According to DFT (PBEsol), AlGa₂InAs₂P₂ (Pm, No. 6) (3/3 superlattice) has an As–neighbour distance averaged over the 4 closest atoms of 2.480 Å and a P–neighbour distance averaged over the 4 closest atoms of 2.431 Å. At the DFT (PBEsol) level, InBAl₂Sb₂AsP (Pmm2, No. 25) (1/1 superlattice) shows an As–neighbour distance averaged over the 4 closest atoms of 2.402 Å.